Computed values

Within HSE06, Cu3Ba2O6 (P42_12) is found to have a calculated band gap E_g of 1.81 eV.

Within r2SCAN, AlMgCaPN4 (P3_1) is found to have a shear modulus μ of 106 GPa and a Young's modulus E of 260 GPa.

Within r2SCAN, GaZn5Ir9Si3 (P3m1) is found to have a cell volume per atom of 13.2 Å^3/atom.

Within r2SCAN+rVV10, GdBi17Sb6TeSe35 (Pm) is found to have a cell volume per atom of 29.4 Å^3/atom.

Pb3Sr5F (I4/mcm) was studied in r2SCAN, where its bulk modulus B_0 equals 32 GPa.

HfPb5Si4O15 (P1) was studied in r2SCAN, where its E_form equals -2.37 eV per atom.

the (010) WInO4 surface (Cmmm) (on: anion, u: W 1) was studied in r2SCAN+U with 1 eV on W, where its H adsorption energy at an anion site equals 0.00 eV.

Within r2SCAN, the (010) Pa4CuTl11F32 surface (Cm) is found to have a surface energy per unit area of 0.32 J m⁻².

Within r2SCAN, Li2B6C15N3 (P-62m) is found to have a cell volume per atom of 9.6 Å^3/atom.

CoTe (P4/nmm) was studied in r2SCAN+rVV10, where its ρ_calc equals 7.04 g cm⁻³, its cohesive energy equals 3.74 eV per atom and its electronic density of states at the Fermi level N(E_F) equals 0.685 per eV per atom. Experiment gives CoTe (B8, P63/mmc) a density of 8.77 g/cm³.

Within r2SCAN+rVV10, Ga19K13S32 (P1) is found to have a magnetic moment per atom of 0.00 μ_B/atom.

Sn4Ni8AsTe7 (P6_3mc) was studied in r2SCAN, where its magnetic moment per atom equals 0.00 μ_B/atom.

Within r2SCAN, Ni3Ti-type Pt3Hf is found to have a calculated band gap E_g of 0.00 eV.

GaNi3Bi7SiO24 (P2/c) was studied in r2SCAN+U, where its cell volume per atom equals 12.0 Å^3/atom.

Within r2SCAN, the (010) MnCu12Sr5Si6Se24 surface (C2) is found to have a surface energy per unit area of 0.22 J m⁻².

PbC2O6 (I-42d) was studied in r2SCAN, where its ρ_calc equals 3.85 g cm⁻³, its formation energy ΔE_cp relative to the most competing phases equals 137 meV/atom and its cohesive energy equals 5.05 eV per atom.

BiRbS2 (R-3m) was studied in r2SCAN+rVV10, where its calculated E_g (direct) equals 2.06 eV.

Within r2SCAN, BiCu3Al4O12 (Im-3) is found to have an E_form of -2.04 eV per atom.

Al2Ag2Ta2C (P-3m1) was studied in r2SCAN, where its magnetic moment per atom equals 0.00 μ_B/atom.

Na3TlLa4Se8 (R-3m) was studied in r2SCAN, where its bulk modulus B_0 equals 36 GPa.

Within r2SCAN, ordered Mn2Sn0.5Ge0.5 (P4/nmm) is found to have a ρ_calc of 7.29 g cm⁻³, a formation energy ΔE_cp relative to the most competing phases of 104 meV/atom, a cohesive energy of 3.36 eV per atom and an electronic density of states at the Fermi level N(E_F) of 0.44 per eV per atom.

VO (Cmcm) was studied in r2SCAN+U, where its ρ_calc equals 5.55 g cm⁻³ and its formation energy ΔE_cp relative to the most competing phases equals 14 meV/atom. As measured, VO (Fm-3m) has a density of 5.5 g/cm³.

Within r2SCAN, the (110) surface of MgPtIn (F-43m) is found to have a vacuum work function of 4.04 eV.

Ga9Ge2BiAs6 (Imm2) was studied in r2SCAN, where its cell volume per atom equals 23.7 Å^3/atom.